DFT results

Formula	Method	Remark	Single-path rate of adatom descent at the step via the hopping mechanism at 25 °C [s⁻¹]	Single-path rate of adatom descent at the step via the hopping mechanism at 100 °C [s⁻¹]	Single-path rate of adatom descent at the step via the hopping mechanism at 250 °C [s⁻¹]	Single-path rate of adatom descent at the step via the hopping mechanism at 400 °C [s⁻¹]
a single Cu adatom at a close-packed step, with Zn in every second site of its edge, of Cu(100)	transition-state theory on RPBE with r2SCAN+rVV10's prefactor	the same calculation in r2SCAN+rVV10 missed its lab check on barriers; the added element's arrangement is assumed	45	7200	2.3e+06	5.6e+07
isolated Ru adatom at the B step of Ru(0001) (triangular microfacet) whose edge row has Co in every third site	transition-state theory on PBEsol	the same calculation in r2SCAN+rVV10 missed its lab check on barriers; functionals disagree on its spin; the added element's arrangement is assumed	3.2	780	410000	1.3e+07
single Rh adatom at an Ru-substituted A-type step of Rh(111), with every second edge atom replaced by Ru	transition-state theory on PBEsol	the same calculation in r2SCAN+rVV10 missed its lab check on barriers; the added element's arrangement is assumed	250	25000	4.9e+06	8.9e+07
isolated Cu atom adsorbed at the B-type ledge of Ir(111) (triangular microfacet geometry)	transition-state theory on r2SCAN+rVV10	this method missed its lab check on barriers; the program warned about an electronic state	190000	5e+06	2.1e+08	1.7e+09
single Mo adatom at a close-packed Mo(110) step with Ni occupying half of the edge sites in alternation	transition-state theory on RPBE with PBEsol's prefactor	the same calculation in r2SCAN+rVV10 missed its lab check on barriers; the adatom is metastable, as it's lower once it enters or rearranges the surface; the added element's arrangement is assumed; the prefactor is assumed, and may be tenfold off	9.6e-11	3e-06	0.39	270